Computed values

Compound	Symmetry	Method	avg. distance from Mg to its 12 NNs [Å]
Zn2GaMg	C2/m	DFT (r2SCAN)	2.867